Calculated properties

We ran r²SCAN on a Bi dopant on a Ti site (Bi(Ti)) in geikielite (TiMgO3) (R-3) (1 out of 8) and found that its total magnetization of the cell is 1 μB and its maximum local spin moment is 0.170 μB.

We ran rMS-RPBEl on the (010) surface of HfTa2MoC4 (C2/m) (4.7 Å film) and found that its density of states N(E) averaged over approximately EF ± 0.2 eV is 0.579 states/eV per atom.

We ran r²SCAN on AlSiO3 (P-31m) and found that its compression modulus is 170 GPa.

When Mg2SnGeO6 (C2/m) is calculated with GGA-PBEsol (remark: doubtful: the cell and its end members may not have kept one structure), the mixing enthalpy with respect to Cmcm MgGeO3 and Cmcm MgSnO3 is 11.78 meV atom⁻¹.

When the CoIr3Si2(110) surface (Pmc2_1) (3.5 Å thick) is calculated with r²SCAN, the density of states N(E) averaged over approximately EF ± 0.2 eV is 0.866 states/eV per atom, the spin polarisation of the electronic states near the Fermi level is -7.41 % and the maximum local spin moment is 1.960 μB.

We ran GGA-PBEsol on a S dopant on a P site (S(P)) (next to 3 B) in InBP2 (R3m) (doped with 25% sulfur) and found that its density of states N(E) averaged over approximately EF ± 0.4 eV is 0.237 states/eV per atom.

We ran r²SCAN on VPd4Cu3 (Pmma) and found that its density of states N(E) averaged over approximately EF ± 0.4 eV is 0.732 states/eV per atom.

We ran PET-OMAD-S (machine-learned potential) on the Sn4CuPd2(10-11) surface (R-3m) (11.0 Å thick) and found that its surface energy σ is 0.7 J/m².

We ran PET-OMat-S (machine-learned potential) on a neutral Cd-site vacancy (V(Cd)) (site 5 of 6) in Cd2SeTe (Pmm2) (vs. pure elements, 24 atoms/cell) and found that its defect formation energy is 2.4 eV.

When a Bi dopant on a Si site (Bi(Si)) (5-fold site) in Cu4CaSi3 (P4/mmm) (1 out of 12) is calculated with DFT-LDA, the density of states N(E) averaged over approximately EF ± 0.4 eV is 0.340 states/eV per atom.

When the SnScTe(101) surface (P4/nmm) (11.1 Å thick) is calculated with r²SCAN (remark: doubtful), the vacuum work function is 4.8 eV.

We ran GGA-PBEsol on the CuRh3Ti2(10-10) surface (P-3m1) (11.1 Å thick) and found that its density of states N(E) averaged over approximately EF ± 0.2 eV is 0.631 states/eV per atom.

We ran GGA-PBEsol on the ScSr2O3F(100) surface (P4/nmm) (6.0 Å thick) and found that its electron affinity is 1.4 eV.

We ran r²SCAN on Mo substituting for W (12-fold site) in W (Pm-3n) (1 in 32) and found that its density of states N(E) averaged over approximately EF ± 0.4 eV is 0.381 states/eV per atom.

When a sheet of SnPtS2Se2 (Cm) (1 layer) is calculated with r2SCAN+D3(BJ), the cleavage energy is 0.3 J/m².

We ran r²SCAN on a neutral Zn vacancy (site 2 of 3) in MgHgZn3Te5 (Cm) (30-atom cell, from the pure elements) (remark: doubtful) and found that its defect formation energy is 2.7 eV.